Computed values

ordered Ta₀.₆Nb₀.₄C in R-3m, No. 166, -0.5% biaxial strain in the (0001) plane by GGA-PBEsol -> lattice strain perpendicular to the (0001) planes 0.365 %
ordered Ge₀.₁Si₀.₉ in R3m, No. 160, -3% biaxial strain in the (0001) plane by LDA -> lattice strain perpendicular to the (0001) planes 1.454 %
Bi3AlO6 in R3, +1.5% biaxial strain in the (0001) plane by GGA-PBE -> lattice strain perpendicular to the (0001) planes -1.696 %
WC-type CrC in P-6m2, -3% biaxial strain in the (0001) plane by GGA-PBEsol -> lattice strain perpendicular to the (0001) planes 1.603 %
CdZnSeTe in R3m, No. 160, -0.8% biaxial strain in the (0001) plane by GGA-PBE -> lattice strain perpendicular to the (0001) planes 0.548 %
AgAu3O2 in R-3m, -0.75% biaxial strain in the (0001) plane by GGA-PBEsol -> lattice strain perpendicular to the (0001) planes 1.169 %
alpha-LiAlO₂, +1.2% biaxial strain in the (0001) plane by GGA-PBEsol -> lattice strain perpendicular to the (0001) planes -0.300 %
CdZnSSe in P3m1, No. 156, +1.2% biaxial strain in the (0001) plane by GGA-PBE -> lattice strain perpendicular to the (0001) planes -0.833 %
ordered CdS₀.₅Te₀.₅ in P3m1, No. 156, +4.5% biaxial strain in the (0001) plane by GGA-PBEsol -> lattice strain perpendicular to the (0001) planes -3.757 %
CdHgZr₂S₆ in R32, No. 155, +1.6% biaxial strain in the (0001) plane by GGA-PBEsol -> lattice strain perpendicular to the (0001) planes -2.130 %
ordered Sc₀.₅In₀.₅N in R-3m, No. 166, +1% biaxial strain in the (0001) plane by GGA-PBE -> lattice strain perpendicular to the (0001) planes -0.492 %
KRbSn2O3 in R-3m, +0.8% biaxial strain in the (0001) plane by LDA -> lattice strain perpendicular to the (0001) planes -0.192 %
MgTiNi₂Bi₂ in R3m, No. 160, +1% biaxial strain in the (0001) plane by GGA-PBEsol -> lattice strain perpendicular to the (0001) planes -0.723 %
MoRh in R-3m, No. 166, -1% biaxial strain in the (0001) plane by GGA-PBEsol -> lattice strain perpendicular to the (0001) planes 0.581 %
In₆WO₁₂ in R-3, No. 148, +1.5% biaxial strain in the (0001) plane by GGA-PBEsol -> lattice strain perpendicular to the (0001) planes -1.273 %
ScAlN2 in P3m1, -1.5% biaxial strain in the (0001) plane by GGA-PBE -> lattice strain perpendicular to the (0001) planes 1.723 %